SrZn2As2, (100) film, about 8 Å thick (on the ordered crystal's own axes), with Bi for the outermost As by LDA → work function 3.51 eV
Ga3BN2As2 (Cm), neutral Ga vacancy (site 2 of 3), 32-atom cell, from the pure elements by OFR2 (remark: doubtful: it includes the strain energy of another functional's geometry) → formation energy 2.53 eV
monoclinic BaCa₃La₂Nb₂O₁₂ (Pm) by r²SCAN (remark: doubtful) → mean electron effective mass 1.07 m_e
tetragonal K₂NiCl₅ (I4mm) by r2SCAN+rVV10 → volume 26.3 Å³/atom
tetragonal CsCaHCl₂ (P4/mmm) by r²SCAN → bulk modulus 27 GPa
monoclinic Na₂LaYTe₂S₂ (P2/m) by PBEsol → formation energy -1.52 eV/atom
(100)-oriented monoclinic Mg₂Pd₃As₂ surface (C2/m), 9.5 Å film by HSE06 (remark: doubtful) → density of states within about 0.2 eV of the Fermi level 0.408 states/eV per atom
Sc4InGaN2 (P-6m2), neutral Ga-on-N antisite, 32-atom cell by BEEF-vdW → density of states within about 0.4 eV of the Fermi level 0.584 states/eV per atom
manganese orthogermanate, thin (010)-oriented layer, about 14 Å thick by HSE06 (remark: not the ground state) → net magnetic moment 1.43 μB/atom
monoclinic In₂B₂PAs₃ (Cm), neutral antisite arsenic on the boron sublattice (As_B) (site 1 of 2), 32-atom cell by HSE06 → calculated widest gap near the Fermi level 0.324 eV, calculated gap between filled and empty levels 0.324 eV
tetragonal W₂RuNi (P4/mmm), iridium replacing ruthenium (Ir_Ru), 1 in 8 by PBEsol → substitution energy -0.53 eV
(101̄0)-oriented rhombohedral Ru₅Rh surface (R32), 8.1 Å film by r2SCAN+D3(BJ) → work function 4.42 eV